According to hybrid DFT (HSE06), Mg on Al's site next to a vacancy of Al in rhombohedral LaAlO3 (R-3c) (in its lowest form at each charge) (remark: rough, as the host's stress is far from linear; not checked against measurements) has a lowest principal value of the elastic dipole (positive if it expands the crystal) (charge -2, Fermi level at the valence band top) of 3.7 eV, a middle principal value of the elastic dipole (positive if it expands the crystal) (charge -2, Fermi level at the valence band top) of 21.6 eV and a highest principal value of the elastic dipole (positive if it expands the crystal) (charge -2, Fermi level at the valence band top) of 24.9 eV. At the hybrid DFT (HSE06) level, the V(Zn)–Ag(Zn) pair in B4 ZnO (in its lowest form at each charge) (remark: not checked against measurements) shows a lowest principal value of the elastic dipole (positive if it expands the crystal) (charge -1, Fermi level at the valence band top) of -3.2 eV, a middle principal value of the elastic dipole (positive if it expands the crystal) (charge -1, Fermi level at the valence band top) of 4.6 eV and a highest principal value of the elastic dipole (positive if it expands the crystal) (charge -1, Fermi level at the valence band top) of 6.4 eV. At the DFT (r2SCAN) level, Ti(Ge) in α-quartz GeO₂ (in its lowest form at each charge) (remark: not checked against measurements) shows a lowest principal value of the elastic dipole (positive if it expands the crystal) (charge 0) of 1.3 eV, a middle principal value of the elastic dipole (positive if it expands the crystal) (charge 0) of 2.2 eV and a highest principal value of the elastic dipole (positive if it expands the crystal) (charge 0) of 3.8 eV. According to hybrid DFT (HSE06), the V(N)–Sc(Ga) pair in wurtzite GaN (P6₃mc, #186) (in its lowest form at each charge) (remark: not checked against measurements) has a lowest principal value of the elastic dipole (positive if it expands the crystal) (charge +1, Fermi level at the valence band top) of -0.6 eV, a middle principal value of the elastic dipole (positive if it expands the crystal) (charge +1, Fermi level at the valence band top) of 4.3 eV and a highest principal value of the elastic dipole (positive if it expands the crystal) (charge +1, Fermi level at the valence band top) of 7.9 eV. At the hybrid DFT (HSE06) level, the V(Ga)–Si(As) pair in zinc blende GaAs (F-43m, #216) (in its lowest form at each charge) (remark: the pair may not be bound) shows a lowest principal value of the elastic dipole (positive if it expands the crystal) (charge -3, Fermi level at the valence band top) of -9.9 eV, a middle principal value of the elastic dipole (positive if it expands the crystal) (charge -3, Fermi level at the valence band top) of -3.9 eV and a highest principal value of the elastic dipole (positive if it expands the crystal) (charge -3, Fermi level at the valence band top) of -3.9 eV. At the DD-r2SCAN level, the Cl(O)–Cl(O) pair in alpha-Al₂O₃ (in its lowest form at each charge) (remark: not checked against measurements) shows a lowest principal value of the elastic dipole (positive if it expands the crystal) (charge +2, Fermi level at the valence band top) of 29.7 eV, a middle principal value of the elastic dipole (positive if it expands the crystal) (charge +2, Fermi level at the valence band top) of 36.0 eV and a highest principal value of the elastic dipole (positive if it expands the crystal) (charge +2, Fermi level at the valence band top) of 60.4 eV. According to DD-r2SCAN, the Zr(Ga)–C(O) pair in monoclinic Ga₂O₃ (in its lowest form at each charge) (remark: not checked against measurements) has a lowest principal value of the elastic dipole (positive if it expands the crystal) (charge -1, Fermi level at the valence band top) of 19.1 eV, a middle principal value of the elastic dipole (positive if it expands the crystal) (charge -1, Fermi level at the valence band top) of 21.7 eV and a highest principal value of the elastic dipole (positive if it expands the crystal) (charge -1, Fermi level at the valence band top) of 24.6 eV. At the DFT (r2SCAN) level, the Ta(Hf)–Sc(Hf) pair in HfZrO₄ (Pc, #7) (an ordered alloy, in its lowest form at each charge) (remark: not checked against measurements) shows a lowest principal value of the elastic dipole (positive if it expands the crystal) (charge 0) of -5.6 eV, a middle principal value of the elastic dipole (positive if it expands the crystal) (charge 0) of -3.9 eV and a highest principal value of the elastic dipole (positive if it expands the crystal) (charge 0) of -2.5 eV. According to DD-r2SCAN, Ca on Hf's site next to Ti on Hf's site in monoclinic HfO2 (P21/c) (in its lowest form at each charge) (remark: the pair may not be bound; the supercell may bias an open shell's anisotropy; not checked against measurements) has a lowest principal value of the elastic dipole (positive if it expands the crystal) (charge -3, Fermi level at the valence band top) of 7.6 eV, a middle principal value of the elastic dipole (positive if it expands the crystal) (charge -3, Fermi level at the valence band top) of 9.2 eV and a highest principal value of the elastic dipole (positive if it expands the crystal) (charge -3, Fermi level at the valence band top) of 21.9 eV. According to DFT (r2SCAN), N on O's site next to Ta on Sn's site in rutile SnO2 (P42/mnm) (in its lowest form at each charge) (remark: the pair may not be bound; the supercell may bias an open shell's anisotropy; not checked against measurements) has a lowest principal value of the elastic dipole (positive if it expands the crystal) (charge +1, Fermi level at the valence band top) of -1.1 eV, a middle principal value of the elastic dipole (positive if it expands the crystal) (charge +1, Fermi level at the valence band top) of 1.2 eV and a highest principal value of the elastic dipole (positive if it expands the crystal) (charge +1, Fermi level at the valence band top) of 2.2 eV. According to hybrid DFT (HSE06), the V(La)–Hf(La) pair in hexagonal La₂O₃ (P-3m1, #164) (in its lowest form at each charge) (remark: the supercell may bias an open shell's anisotropy; not checked against measurements) has a lowest principal value of the elastic dipole (positive if it expands the crystal) (charge -3, Fermi level at the valence band top) of 2.1 eV, a middle principal value of the elastic dipole (positive if it expands the crystal) (charge -3, Fermi level at the valence band top) of 9.2 eV and a highest principal value of the elastic dipole (positive if it expands the crystal) (charge -3, Fermi level at the valence band top) of 10.0 eV. At the HSEsol level, Zr on Y's site next to a vacancy of O in cubic Y2O3 (Ia-3) (in its lowest form at each charge) (remark: the supercell may bias an open shell's anisotropy; not checked against measurements) shows a lowest principal value of the elastic dipole (positive if it expands the crystal) (charge 0) of -5.1 eV, a middle principal value of the elastic dipole (positive if it expands the crystal) (charge 0) of -2.8 eV and a highest principal value of the elastic dipole (positive if it expands the crystal) (charge 0) of -0.9 eV.